Computed values

Task: estimate the HSEsol result for the (101) facet of ordered ScIn0.8Ga0.2 [P4/mmm, No. 123] (film thickness 9.4 Å).
Answer: calculated E_gap 0.00 eV

Task: estimate the HSE06 result for a Se substitutional on Te (Se_Te) (site 4 of 4) in ordered CdS0.125Te0.875 [Amm2, No. 38] (substituted fraction x = 1/14).
Answer: calculated widest DOS gap near the Fermi level EF 1.414 eV and calculated HOMO-LUMO gap 1.414 eV